Calculated properties

RPBE + defect scattering theory predicts that an Ir_{Cu} center in Cu [Fm3̄m, no. 225] has a specific residual resistivity (dilute limit) of 5.27 μΩ cm per at.%.
r²SCAN+rVV10 gives ZrO₂ in the monoclinic P21/c phase, Al substituting on 3.12% of cation sites and F on 1.56% of anion sites (zero stress, one Zr₃₁AlO₆₃F special quasirandom structure (SQS)) a density of 5.754 g/cm3 and an effective polar phonon frequency of 349 cm^-1.